Computed values

crystal; space group; method; calculated bandgap energy [eV]
Cd2MnI6; P-31m; rVV10; 1.2